According to GGA-PBEsol, Sn3Si (P3m1) (-2.25% uniaxial strain along [0001], other dimensions held) has a calculated band gap of 0.0 eV.